Q: What does r2SCAN meta-GGA give for triclinic Ni5Pt6 (P1, no. 1)?
A: The formation energy is -0.08 eV atom⁻¹.